HSE06 on r²SCAN geometries run on amorphous oxide with a metal composition of In:Ga:Zn = 2:2:1, O atom (bonded to 3 In and 1 Ga; 3.89 Å from the defect) at interstitial H (charge +1; as a hydroxyl; nearest metals Ga at 2.3 Å, Ga at 2.3 Å, Zn at 2.4 Å, Zn at 2.5 Å and In at 2.6 Å) (remark: such values missed their lab check; a learned potential made the glass; includes a lasting rearrangement of the glass) finished: electric quadrupole coupling constant C_Q of the O-17 nucleus = -2.64 MHz
r2SCAN run on non-crystalline InGaZnO4 formed by cooling at 270 kelvin per picosecond, O atom (bonded to 2 In and 2 Zn; 2.79 Å from the defect) at an O vacancy (charge 0; the missing O was bonded to 1 In, 1 Ga and 2 Zn; nearest metals Ga at 1.5 Å, In at 1.9 Å, Zn at 2.2 Å, Zn at 2.5 Å and In at 3.5 Å) (remark: such values missed their lab check; a learned potential made the glass) finished: electric quadrupole coupling constant C_Q of the O-17 nucleus = 2.33 MHz, electric-field-gradient (EFG) asymmetry η = 0.40
HSE06 on r²SCAN geometries run on amorphous oxide with a metal composition of In:Ga:Zn = 5:1:6, O atom (bonded to 1 In and 3 Zn; 2.72 Å from the defect) at an O vacancy holding two H (charge 0; as two H on metals; the missing O was bonded to 1 In and 3 Zn; nearest metals Zn at 1.9 Å, Zn at 1.9 Å, In at 2.1 Å, Zn at 2.2 Å and In at 3.6 Å) (remark: such values missed their lab check; a learned potential made the glass) finished: electric quadrupole coupling constant C_Q of the O-17 nucleus = -3.58 MHz
r2SCAN run on amorphous oxide of In and Ga in the atomic ratio 1:1, O atom (bonded to 2 In and 2 Ga; 3.17 Å from the defect) at an O vacancy holding one H (charge -1; as H on metal; the missing O was bonded to 3 In and 1 Ga; nearest metals Ga at 1.7 Å, In at 1.8 Å, In at 2.5 Å, Ga at 3.6 Å and Ga at 3.7 Å) (remark: such values missed their lab check; a learned potential made the glass; metals trap two of the electrons, and in HSE06 such forms are almost never as stable as charge +1) finished: electric quadrupole coupling constant C_Q of the O-17 nucleus = 2.27 MHz, electric-field-gradient (EFG) asymmetry η = 0.34
HSE06 on r²SCAN geometries run on amorphous oxide with a metal composition of In:Ga:Zn = 2:1:1, O atom (bonded to 1 In, 1 Ga and 1 Zn; 3.03 Å from the defect) at an O vacancy (charge +2; the missing O was bonded to 2 In and 1 Ga; nearest metals In at 2.2 Å, Ga at 2.9 Å, Zn at 3.2 Å, In at 3.4 Å and Ga at 3.8 Å) (remark: such values missed their lab check; a learned potential made the glass) finished: electric quadrupole coupling constant C_Q of the O-17 nucleus = -4.33 MHz
r2SCAN run on amorphous oxide of In and Zn in the atomic ratio 5:1, O atom (bonded to 2 In and 1 Zn; 2.75 Å from the defect) at an O vacancy (charge 0; the missing O was bonded to 1 In and 2 Zn; nearest metals In at 1.7 Å, Zn at 1.7 Å, Zn at 2.6 Å, In at 3.5 Å and In at 3.6 Å) (remark: such values missed their lab check; a learned potential made the glass) finished: electric quadrupole coupling constant C_Q of the O-17 nucleus = 5.04 MHz, electric-field-gradient (EFG) asymmetry η = 0.58
LAK on r²SCAN geometries run on amorphous oxide with a metal composition of In:Ga:Zn = 3:1:2, O atom (bonded to 1 In, 1 Ga and 1 Zn; 2.04 Å from the defect) at interstitial H (charge +1; as a hydroxyl; nearest metals In at 2.6 Å, In at 2.7 Å, In at 2.8 Å, Ga at 2.8 Å and In at 2.9 Å) (remark: such values missed their lab check; a learned potential made the glass) finished: electric quadrupole coupling constant C_Q of the O-17 nucleus = -4.65 MHz
r2SCAN run on amorphous In-Zn oxide (In:Zn = 1:1), O atom (bonded to 4 In at 2.09 to 2.25 Å), defect-free, quenched sample 4 (remark: such values missed their lab check; a learned potential made the glass; the sign means little, as η is near 1) finished: electric quadrupole coupling constant C_Q of the O-17 nucleus = 1.95 MHz, electric-field-gradient (EFG) asymmetry η = 0.92
LAK on r²SCAN geometries run on amorphous oxide with a metal composition of In:Ga:Zn = 1:3:2, O atom (bonded to 1 In, 1 Ga and 1 Zn at 1.85 to 2.17 Å), defect-free, melt-quenched sample 7 (remark: such values missed their lab check; a learned potential made the glass) finished: electric quadrupole coupling constant C_Q of the O-17 nucleus = 3.17 MHz
HSE06 on r²SCAN geometries run on amorphous oxide with a metal composition of In:Ga:Zn = 1:2:1, O atom (bonded to 1 In and 2 Ga; 3.94 Å from the defect) at an O vacancy holding two H (charge 0; as two H on metals; the missing O was bonded to 1 In, 2 Ga and 1 Zn; nearest metals Zn at 1.9 Å, Ga at 2.0 Å, In at 2.2 Å, Ga at 3.0 Å and Ga at 3.2 Å) (remark: such values missed their lab check; a learned potential made the glass; includes a lasting rearrangement of the glass) finished: electric quadrupole coupling constant C_Q of the O-17 nucleus = 5.61 MHz
r2SCAN run on amorphous oxide with a metal composition of In:Ga:Zn = 2:1:3, O atom (bonded to 2 In, 1 Ga and 1 Zn; 3.41 Å from the defect) at an O vacancy (charge 0; the missing O was bonded to 2 In and 2 Zn; nearest metals Zn at 1.6 Å, In at 1.7 Å, In at 2.4 Å, Zn at 2.4 Å and Zn at 3.7 Å) (remark: such values missed their lab check; a learned potential made the glass) finished: electric quadrupole coupling constant C_Q of the O-17 nucleus = -2.38 MHz, electric-field-gradient (EFG) asymmetry η = 0.87
HSE06 on r²SCAN geometries run on amorphous oxide of In and Zn in the atomic ratio 1:2, O atom (bonded to 1 In and 3 Zn; 3.14 Å from the defect) at an O vacancy (charge +2; the missing O was bonded to 1 In and 3 Zn; nearest metals In at 2.3 Å, Zn at 2.4 Å, Zn at 2.5 Å, Zn at 2.7 Å and Zn at 3.3 Å) (remark: such values missed their lab check; a learned potential made the glass; the sign means little, as η is near 1) finished: electric quadrupole coupling constant C_Q of the O-17 nucleus = -3.21 MHz
LAK on r²SCAN geometries run on amorphous In-Ga-Zn oxide (In:Ga:Zn = 1:3:6), O atom (bonded to 1 Ga and 2 Zn; to 1 Ga and 3 Zn without the defect; 3.10 Å from the defect) at interstitial H (charge +1; as a hydroxyl; nearest metals Zn at 2.5 Å, Zn at 2.5 Å, In at 2.7 Å, Ga at 2.9 Å and Zn at 3.0 Å) (remark: such values missed their lab check; a learned potential made the glass; the structure isn't a minimum in HSE06) finished: electric quadrupole coupling constant C_Q of the O-17 nucleus = 3.57 MHz
LAK on r²SCAN geometries run on amorphous oxide with a metal composition of In:Ga:Zn = 10:1:1, O atom (bonded to 4 In; 3.01 Å from the defect) at an O vacancy (charge +2; the missing O was bonded to 3 In; nearest metals In at 1.7 Å, In at 2.3 Å, In at 2.4 Å, In at 3.1 Å and In at 3.3 Å) (remark: such values missed their lab check; a learned potential made the glass; includes a lasting rearrangement of the glass; the sign means little, as η is near 1) finished: electric quadrupole coupling constant C_Q of the O-17 nucleus = 2.53 MHz
LAK on r²SCAN geometries run on amorphous In-Ga-Zn oxide (In:Ga:Zn = 4:2:3), O atom (bonded to 2 In and 2 Zn at 2.09 to 2.16 Å), defect-free, quenched sample 3 (remark: such values missed their lab check; a learned potential made the glass; the sign means little, as η is near 1) finished: electric quadrupole coupling constant C_Q of the O-17 nucleus = -1.76 MHz
HSE06 on r²SCAN geometries run on glassy Ga2O3, O atom (bonded to 3 Ga; 3.12 Å from the defect) at interstitial H (charge -1; as H on metal; nearest metals Ga at 1.5 Å, Ga at 3.0 Å, Ga at 3.1 Å, Ga at 3.1 Å and Ga at 3.2 Å) (remark: such values missed their lab check; a learned potential made the glass; usually not the lowest form at this charge) finished: electric quadrupole coupling constant C_Q of the O-17 nucleus = 5.91 MHz
r²SCAN with semicore states run on amorphous oxide with a metal composition of In:Ga:Zn = 4:1:1, O atom (bonded to 1 In, 1 Ga and 2 Zn at 1.81 to 2.17 Å), defect-free, melt-quenched sample 2 (remark: such values missed their lab check; a learned potential made the glass) finished: electric quadrupole coupling constant C_Q of the O-17 nucleus = 3.13 MHz